Calculated properties

GGA-PBEsol gives Pb4CdTe5 in I4/mmm (biaxial ε_∥ = -2%, (001) plane) a strain energy per atom of 10.93 meV per atom and an average in-plane stress (tensile positive) of -2.829 GPa.
MACE-MPA-0 (machine-learned potential) gives Mg2SnSiN4 in I-4 (+1% uniaxial strain along [001]) a strain energy per atom of 0.423 meV per atom and a uniaxial stress (+ tensile, − compressive) of 1.072 GPa.